Simulation summary

HfO2 (Pmn21), (100) surface, 5.1 Å film | MS1 (remark: doubtful: it includes the strain energy of another functional's geometry) | surface energy: 1.90 J/m2
L12 Pd₃Cu (311), 11.5 Å film | HISS (remark: doubtful: it includes the strain energy of another functional's geometry) | surface energy: 1.54 J/m2
Cd₄SSe₂Te (100) (No. 121), 12.2 Å film | HSE06 (remark: doubtful: the cell's symmetry or starting geometry may have kept it from a lower structure) | surface energy: 0.67 J/m2
BaIrGeO₆ (112̄0) (No. 149), 5.1 Å film | HSE06 (remark: not the ground state; doubtful: it includes the strain energy of another functional's geometry) | surface energy: 0.51 J/m2
Ca₅S₄Se (100) (No. 12), 11.6 Å film | MS1 (remark: doubtful: it includes the strain energy of another functional's geometry) | surface energy: 1.35 J/m2
UMoC₂ (001) (No. 62), 11.0 Å film | LDA+SOC (remark: doubtful: it includes the strain energy of another functional's geometry) | surface energy: 3.40 J/m2
La₅Ir₂Zn₅ (100) (No. 12), 5.7 Å film | r²SCAN | surface energy: 0.95 J/m2
Ti₄AlC₂S (112̄0) (No. 187), 6.2 Å film | HSE06 (remark: doubtful: it includes the strain energy of another functional's geometry) | surface energy: 2.49 J/m2